| crystal | symmetry | case | method | remark | result |
|---|---|---|---|---|---|
| rhombohedral Cd3Hg2Se4Te | R3m | - | r2SCAN | - | c44 12.23 GPa; ν (Hill average) 0.366; polycrystalline P-wave velocity 3.214 km/s; shear sound speed (polycrystalline) 1.476 km/s; Debye temperature ΘD from the average sound velocity 158.8 K |
| trigonal Fe3PtNi2 | P3m1 | - | SevenNet-l3i5 (machine-learned potential) | - | c44 42.02 GPa; ν (Hill average) 0.362; polycrystalline P-wave velocity 4.985 km/s; shear sound speed (polycrystalline) 2.319 km/s; Debye temperature ΘD from the average sound velocity 344.2 K |
| tetragonal In2B3N5 | I-4m2 | - | MACE-MPA-0 (machine-learned potential) | doubtful: the cell is unstable against strain in DFT | c44 2.73 GPa; ν (Hill average) 0.418 |
| trigonal MgCd2HgS4 | P3m1 | using the MgCd2HgSe4 cell parameters | PET-OMat-S (machine-learned potential) | - | c44 16.30 GPa; ν (Hill average) 0.222; polycrystalline P-wave velocity 3.500 km/s; shear sound speed (polycrystalline) 2.093 km/s; Debye temperature ΘD from the average sound velocity 223.5 K |